Computed values

According to r2SCAN+U, Ba2GdMoO6 (C2/m) has an electrons per atom (filled shells, Ba 5p) of 5.9, a band centre from the valence band top (filled shells, Ba 5p) of -12.35 eV, an electrons per atom (filled shells, Gd 5d) of 1.3, a band centre from the valence band top (filled shells, Gd 5d) of -3.84 eV, an electrons per atom (filled shells, Gd 4f) of 7.1 and a band centre from the valence band top (filled shells, Gd 4f) of -3.39 eV.